We ran DFT (r2SCAN) on Ca_Pt in platinum dialuminide (PtAl₂) [Fm3̄m] and found that its partial charge on calcium from Bader analysis is 1.33 e, its local magnetic moment on Ca is 0 Bohr magnetons, its defect relaxation volume is 12.2 Å3, its shortest Ca-Pt interatomic distance is 2.97 angstrom and its shortest Ca-Al interatomic distance is 2.98 angstrom. When Ca on Al's site next to Ge on Al's site in α-Al2O3 [R-3c] (charge 0, atom: Ca with 6 O at 2.07 to 2.33 Å, part of the defect) is calculated with DFT (r2SCAN), the ground-state Bader charge of Ca is 1.50 e.